Calculated properties

Calculations on CuGeAsSe (R3m) with DFT-r2SCAN yield a bulk modulus of 70 GPa.